Simulation summary

We ran LDA on Nb2CN in Pmm2 and found that its density of states within about 0.4 eV of the Fermi level is 0.528 states/eV per atom.